Calculated properties

CdHg2S3 (010) (Imm2, No. 44), 12.4 Å thick | r²SCAN+rVV10 | E_surf 0.37 J m⁻²
Ti3VO8 (C222, No. 21) | AM05 | D(E) averaged from about 0.4 eV below to about 0.4 eV above E_F 0.325 states/eV per atom | spin polarisation in the vicinity of the Fermi level 81.75 % | largest local spin magnetic moment μ_spin 0.828 μB
SrCa5Ir2O12 (P1) | mTASK | net magnetic moment μ 0.30 μ_B/atom
VCr7 (I4/mmm) | PBEsol | average volume per atom 11.3 Å³/atom
ordered PbSnSe0.5Te1.5 (R3m, No. 160), antimony incorporated on the tellurium sublattice (Sb_{Te}) (next to 6 Sn), with 8.33% antimony | r²SCAN+SOC | computed occupied-unoccupied gap 0.000 eV
TiTaCu (P4/nmm, No. 129), neutral interstitial carbon atom (C_{i}), relative to the pure elements, supercell of 24 atoms | BLYP (remark: doubtful: it includes the strain energy of another functional's geometry) | ΔE_f -0.49 eV
SrNi4In2 (I4/mcm, No. 140) | PBEsol | formation energy from the elements -0.19 eV atom⁻¹
Sc2PtSn (010) (P2_1/m, No. 11), 6.6 Å thick | HSE06 (remark: doubtful: it includes the strain energy of another functional's geometry) | E_surf 1.42 J m⁻²
MgTiZn2 (110) (Fm-3m, No. 225), 6.7 Å thick | HSE12 | computed energy band gap 0.00 eV
ordered In0.5Ga0.5S0.5Se0.5 (100) (Pmn2_1, No. 31), 3.9 Å thick | PBEsol | E_surf 0.23 J m⁻²
AgSnBi (R-3m), neutral Ag interstitial, 24-atom cell, from the pure elements | vdW-DF-cx (remark: doubtful: it includes the strain energy of another functional's geometry) | ΔE_f -0.30 eV
Sc6SbSe5 (010) (C2/m, No. 12), 5.8 Å thick | PBEsol | work function φ 3.04 eV
Fe2Co3, (0001) slab, film thickness ~10 Å, {111}-oriented with respect to the parent cubic axes | HISS (remark: not the ground state) | D(E) averaged from about 0.2 eV below to about 0.2 eV above E_F 0.214 states/eV per atom | spin polarisation in the vicinity of the Fermi level -6.55 % | largest local spin magnetic moment μ_spin 3.186 μB
Zr3S (Cmcm, No. 63), bromine incorporated on the sulfur sublattice (Br_{S}), site fraction 1/6 | r2SCAN | unit-cell parameter a 3.643 Å | length of lattice vector b 10.18 Å | cell length c 8.549 Å | mean dopant–neighbour distance over the 9 closest atoms 2.849 Å | lattice volume change on a per-atom basis 1.308 %
Nb10Ga3Sn3 (P1, No. 1), neutral vacant gallium site (Va_{Ga}) (next to 2 Ga and 8 Nb), relative to the pure elements, supercell of 32 atoms | r²SCAN+SOC (remark: doubtful: it includes the strain energy of another functional's geometry) | ΔE_f 3.31 eV
Sr3RhN3 (P6_3/m, No. 176), neutral native strontium interstitial (Sr_{i}), relative to the pure elements, supercell of 28 atoms | PBEsol | ΔE_f 1.42 eV